Calculated properties

## monoclinic FeMoCo16 (space group C2/m)
HISS results
remark: doubtful: it includes the strain energy of another functional's geometry
energy of mixing from FeCo8 and MoCo8 in the I4/mmm structure: -18.74 meV/atom